RbO (space group Immm) by GGA-PBE -> electron effective mass m* 0.63 mₑ
ordered KBr0.25Cl0.25I0.5 (space group Cm), 1/1 superlattice by LDA -> electron effective mass m* 0.34 mₑ
CsSnClIBr (space group Pmmm), 2/2 superlattice by GGA-PBEsol -> electron effective mass m* 0.90 mₑ
Mg3AsP (space group Cmme), 1/1 superlattice by GGA-PBE -> electron effective mass m* 0.29 mₑ
CuAu-I Al0.5Ga0.5As by optB88-vdW -> electron effective mass m* 0.08 mₑ
ordered Sn0.5Ge0.5S0.25Se0.25Te0.5 (space group Pm), 2/2 superlattice by r2SCAN+rVV10 (remark: doubtful) -> electron effective mass m* 0.38 mₑ
ScInGaN3 (space group Imm2) by GGA-PBE -> electron effective mass m* 0.14 mₑ
ordered Zn0.5Hg0.5HfO3 (space group R-3), 2/2 superlattice by GGA-PBEsol -> electron effective mass m* 0.39 mₑ